formula  symmetry  system  functional  remark  result
amorphous SiO2 slab with an areal density of 4.1 OH per nm²  -  etch step (*O)3Si(OH) + HF(g) + H2O(g) → (*O)2SiF(OH) + *OH + H2O(g) (HF breaking the Si-O back bond, with H2O as the proton's relay), 1.45 nm² cell, Si site starting with 1.59, 1.61, 1.64 and 1.65 Å bonds to O  r2SCAN+rVV10  one patch of a glass that a learned potential made; one site of one small amorphous model; the surface is metastable, as it has a lower form  minimum possible magnitude of the TS imaginary frequency 149 1/cm
Hf(NEt2)4 adsorbed on amorphous Al2O3 with 7.2 OH per nm²  -  coverage 0.45 per nm², reacted: HfC16H41N4 (with H from the surface, on O)  ωB97M-V//r2SCAN+rVV10  not checked against measurements; one small patch, and a learned potential made the glass; the surface is metastable, as it has a lower form; other products may be lower  reactive adsorption energy relative to the gas-phase molecule (negative = exothermic) -2.61 eV
single O2 molecule in an interstitial position in amorphous 1:3 In-Zn oxide  -  void-adjacent site where it sits as triplet O2 in charge state 0, one O not bonded to any metal, the other bonded to Zn at 2.27 Å  HISS  a learned potential made the glass; not checked against measurements, and a related check on crystals missed; one site in one model; includes a lasting rearrangement of the glass  effective electron correlation energy (U) 0.66 eV
amorphous In-Ga oxide (In:Ga = 1:1)  -  O atom (neighbours Ga at 1.84 Å (which has 4 O), In at 2.15 Å (5 O), In at 2.18 Å (6 O)), defect-free, quenched sample 3, 1 eV broadening, energy scale calibrated to ZnO's measured peak  r2SCAN with a full core hole  not checked against measurements; a learned potential made the glass  peak absorption cross section at the oxygen K edge (1st peak out of 3) 0.96 Mb; O K-edge XAS peak cross-section (peak 2 of 3) 0.77 Mb; O K-edge XANES peak cross-section (peak 3 of 3) 0.78 Mb
Ag (elemental silver)  -  interstitial hydrogen diffusion, path: the lowest for long-range travel  RPBE  a rival form or path lies close; the same calculation in PBEsol missed its lab check  lowest principal component of the activation elastic dipole tensor, transition state minus the orientation average of the ground state (positive if the crystal expands) 0.7 eV; middle eigenvalue of ΔP = P_saddle − ⟨P_ground state⟩, with ⟨ ⟩ the average over orientations (positive for lattice expansion) 1.3 eV; max. principal value of the migration dipole tensor, transition state minus orientational average of the ground state (> 0 for expansion) 1.3 eV
amorphous HfO2 with 6.7 OH per 100 Å² of surface  -  reaction O-H* + MoCl5 → O-MoCl4* + HCl, simulation cell cross-section 1.19 nm²  ωB97M-V//r2SCAN+rVV10  not checked against measurements; one patch of a glass that a learned potential made; other bonds change too  reaction energy before product desorption, relative to the separated reactants -2.41 eV; overall reaction energy, separated reactants to separated products -1.87 eV; ΔE_des (gaseous product) 0.54 eV
electron-attachment-induced cleavage of vapor-phase SeO2F2 into neutral SeOF2 and the atomic oxygen anion  -  -  CCSD(T)//ωB97X-D3(BJ)  not checked against measurements  thermochemical onset at 0 K 0.84 eV
amorphous SiCN:H with a hydrogen content of 39 at.% (simulation cell Si36N22C28H54)  -  one H2O molecule, activated complex at the bottleneck of one simulation box, ring composition Si13C10N3, nearest atom of the unperturbed glass 1.92 Å from the center, minimum guest–host separation r(H···H) = 1.95 Å  r2SCAN+rVV10  the glass is a bond-switching model; for the intact gas, which may also react with the glass  highest harmonic normal-mode frequency of the gas species with the glass network fixed 3860 1/cm; 2nd highest harmonic vibrational wavenumber of the guest in the rigid glass 3770 1/cm; 3rd highest harmonic normal-mode frequency of the gas species with the glass network fixed 1600 1/cm; 4th highest guest harmonic frequency in the frozen-host approximation 310 1/cm; 5th highest guest harmonic frequency in the frozen-host approximation 300 1/cm; 6th highest guest harmonic frequency in the frozen-host approximation 240 1/cm
an isolated pair of neutral Al and Ga atoms  -  lowest electronic state found, the interaction energy over the bare nuclei's repulsion  scalar-relativistic r2SCAN  not checked against measurements  screening function χ at an internuclear separation of 1.8 Å 0.000386; screening function χ at an internuclear separation of 2 Å -0.000219; screening function χ at an internuclear separation of 2.2 Å -0.000537
homolytic cleavage of the W–Cl bond in gaseous WCl  -  -  B2GP-PLYP-D3(BJ)//ωB97X-D3(BJ)  not checked against measurements; a ground state's spin is unsure  ΔE_diss(0 K) 4.32 eV
the aqueous cleavage of the Si-N bond of SiH2(NH2)-NHSiH3 (a cluster model of hydrogen-rich nitride or polysilazane) by H3PO4  -  3 further explicit waters, etchant at 1 mol/L, associative path  ωB97M-V/SMD//B3LYP-D4  this method missed its lab check; no saddle was found, so a constrained structure stands in for it  ΔE_el of the Si–N bond-breaking transition state TS3 vs. separated reactants -74.8 kJ/mol
GaAs (gallium(III) arsenide)  -  Si_i, charge state +2  r2SCAN meta-GGA  -  shortest Si–As distance around Si (×4) 2.50 Å; Si–As stretching force constant for the 4 nearest As neighbors 3.2 eV/Å²; shortest Si–Ga distance around Si (×6) 2.98 Å; Si–Ga stretching force constant for the 6 nearest Ga neighbors 2.0 eV/Å²
isolated H⁰–Al⁰ atom pair  -  lowest-lying state found, measured from the free-atom dissociation limit  scalar-relativistic Hartree-Fock  not checked against measurements  interatomic potential energy U(r) at r = 0.05 Å 2742.0 eV; interatomic potential energy U(r) at r = 0.07 Å 1769.7 eV; interatomic potential energy U(r) at r = 0.1 Å 1073.2 eV; interatomic potential energy U(r) at r = 0.125 Å 762.8 eV; interatomic potential energy U(r) at r = 0.15 Å 564.7 eV; interatomic potential energy U(r) at r = 0.2 Å 335.9 eV
gas-phase ion-pair formation e⁻ + RuMe → Ru⁺ + CH3⁻ + e⁻  -  -  ωB97M-V//ωB97X-D3(BJ)  not checked against measurements; an atom's spin-orbit lowering may be too small  thermochemical onset at 0 K 9.17 eV
cubic ZnTe (zinc telluride)  F-43m  Te-site S at the (111) ISF, charge state 0  PBEsol on r2SCAN geometries  not checked against measurements  ΔE_seg (site adjacent to the fault plane, nearest position, negative = segregation favored) 0.016 eV; E_seg at the most stable site near the fault, negative for binding 0.006 eV
gas-phase dissociative electron attachment e⁻ + Me2S2 → SMe⁻ + SMe  -  parent molecule: dimethyl disulfide  PBE0-D3(BJ)//ωB97X-D3(BJ)  not checked against measurements  thermochemical onset at 0 K 1.01 eV
wurtzite-type AlN with calcium substituted on 16.7% and zirconium on 16.7% of the cation sites  -  (0001) epitaxial film, -2% biaxial strain, alloy modeled by one Al32Ca8Zr8N48 SQS  r2SCAN+rVV10  not checked against measurements  c-axis longitudinal speed of sound under open-circuit conditions 8.60 km s⁻¹
low-k organosilicate glass (SiCOH) with a 1:3 CH3:Si ratio (Si30C10O55H30 supercell)  -  reaction Si-CH3 + H2 → Si-H + CH4 of one molecule with one Si-CH3 bond, a single typical 1.83 Å bond between the attacked Si (bound to 3 O, 1 C) and the leaving C (bound to 3 H, 1 Si, angles to the bond 110°, 111°, 112°)  r2SCAN+rVV10  barely checked against measurements; the glass is a bond-switching model; other bonds change too; probably about 0.2 eV too low, to judge by coupled cluster on molecules  transition state energy E_TS (referenced to the free gas and pristine glass) 2.93 eV; energy barrier relative to the most stable pre-reaction complex at the bond 2.94 eV
hydroxylated monoclinic ZrO2(-111), with 4.5 bridging OH per nm²  -  reaction O-[C3H9Si]* + Hf(NMe2)4 → O-Hf(NMe2)3* + [C3H9Si]NMe2 (Hf(NMe2)4 = tetrakis(dimethylamido)hafnium) at a full inhibitor layer of (dimethylamino)trimethylsilane (bound by SiMe3(NMe2) + H* → SiC3H9* + C2H7N; 3.0 per nm²), less one molecule per cell,, 1.33 nm² cell, gas at 10 Pa  transition-state theory on optB88-vdW//r2SCAN+rVV10  not checked against measurements; from a constrained structure, not a true saddle; with estimated vibrations  base-10 logarithm of the unimolecular rate constant from the adsorbed state in s⁻¹ at 250 °C -5.6
tetragonal ordered Ge0.25Si0.75  P-4m2  Ti_Ge, alloy with ordered site occupancies  r2SCAN meta-GGA  -  nearest-neighbor Ti-Si distance (charge state 0) 2.45 Å; Ti displacement from the ideal lattice site, charge state 0 0.73 Å
SiH3I adsorbed on the Ni/Si-terminated NiSi(111) surface  -  -  detailed balance with unit sticking on rev-vdW-DF2  this method missed its lab check on binding energies  log10 of the rate constant for desorption in s⁻¹ at 200 °C 10.4; log10 of the rate constant for desorption in s⁻¹ at 300 °C 11.2; log10 of the rate constant for desorption in s⁻¹ at 400 °C 11.7
non-crystalline In–Ga–Zn oxide with [In]:[Ga]:[Zn] = 3:2:1  -  36 In atoms, melt-quench model no. 1, without defects  r2SCAN meta-GGA  such values missed their lab check, which had only other elements; a learned potential made the glass  ¹¹⁵In C_Q magnitude averaged over all sites 208 MHz; mean absolute ¹¹⁵In quadrupolar coupling constant C_Q over the 17 sites coordinated by 5 O atoms 236 MHz; mean absolute ¹¹⁵In quadrupolar coupling constant C_Q over the 19 sites coordinated by 6 O atoms 183 MHz
non-crystalline In–Ga–Zn oxide with [In]:[Ga]:[Zn] = 1:4:1  -  Ga atom (neighbours O at 1.89, 1.94, 1.94 and 2.20 Å; H at 1.57 Å; nearest metal Ga at 2.86 Å; 1.57 Å from the defect) at an O vacancy holding two H (charge 0; as two H on metals; the missing O was bonded to 1 In and 2 Ga; nearest metals Ga at 2.1 Å, Ga at 2.4 Å, In at 2.5 Å, Ga at 2.9 Å and Ga at 3.3 Å)  r2SCAN meta-GGA  such values missed their lab check; a learned potential made the glass  ⁷¹Ga NMR quadrupolar coupling parameter C_Q 24.5 MHz; electric-field-gradient (EFG) asymmetry η 0.29
InGaZnO4 with an amorphous structure  -  O atom (bonded to 3 In and 1 Ga at 1.90 to 2.29 Å), melt-quench model no. 5, without defects  r2SCAN with semicore states  such values missed their lab check; a learned potential made the glass  ¹⁷O quadrupole coupling C_Q (eQV_zz/h) -3.20 MHz
dissociative ionization of gas-phase CoF(NH2) by electron impact to give Co(NH2)⁺ + F + 2e⁻  -  -  B2GP-PLYP-D3(BJ)//ωB97X-D3(BJ)  not checked against measurements  thermochemical onset at 0 K 12.75 eV
gaseous MoCl2Br3  -  name: tribromodichloromolybdenum  ωB97X-D3(BJ)  -  smallest angle between Mo–Br and Mo–Cl bonds at the same Mo atom 85 °; largest bromine–molybdenum–chlorine bond angle 156 °; Cl–Mo–Cl valence angle 102 °
reaction Rh(hfac)(CO)2(g) + 7/4 O2(g) → Rh(s) + 5/2 CF2O(g) + 1/2 CO2(g) + 4 CO(g) + HF(g)  -  hfac: hexafluoroacetylacetonate  CCSD(T) with measured sublimation enthalpies  -  ΔH(298 K) of reaction -5.91 eV
decomposition of *CCHCH2CCCHCHC to *CCH2CHC and *CCHCHC on CN-modified Ru(0001) (CN coverage 2.0 nm⁻²)  -  cell cross-section 1.02 nm^2  rev-vdW-DF2  this method missed its lab check on clean surfaces' barriers; close to its periodic image, so may depend on the cell's size  activation energy from the adsorbed reactant 0.87 eV; reverse barrier referenced to the products adsorbed separately 1.33 eV; change in apparent activation energy relative to the clean surface, both measured from the gas phase 0.12 eV
clean TiN(100)  -  ordered monolayer of the thiol C8H18S (R-SH → RS* + ½ H2, R = octyl), Γ = 4.48 molecules nm⁻², 2/cell  r2SCAN+rVV10 on rev-vdW-DF2 geometries  not checked against measurements  reaction energy per molecule relative to the uncoated surface and gas-phase molecules (negative = favorable) -1.94 eV; work function of the bare surface 2.78 eV
gaseous [La(tBu)3]2  -  -  PBE0-D3(BJ)  -  shortest La-C bond length (center to ligand) 2.483 Å; longest La–C distance from central atom to ligand 2.821 Å; IAO atomic charge at the La centre 0.87 e; q_Bader(La), central atom 1.79 e; separation of the two central atoms 3.640 Å
SiO2 on the polar faces of 4H-SiC  -  Si atom (bonded to 4 O at 1.53 to 1.69 Å; 1.5 Å from the defect's centre; 3.7 Å into the amorphous SiO2 from the interface at the Si face (0001) of 4H-SiC) at an O dangling bond (backed by one Si) (charge -1; 3.4 Å into the amorphous SiO2 from the interface at the Si face (0001) of 4H-SiC) in a stack  HSE06 hybrid DFT  one small model of the interface  ground-state IAO charge of Si 1.70 e
perovskite SrTiO3 with 3 Zr for Ti in 8 formula units  -  one quasi-random cell, stress-free, space group P1  r2SCAN+rVV10  not checked against measurements  ECN of Zr 6; largest deviation of Zr from its ideal lattice site 0.04 Å; ⟨Ti–X⟩ bond length 1.952 Å; shortest Ti bond length 1.863 Å; ECN of Ti 5.6; largest deviation of Ti from its ideal lattice site 0.15 Å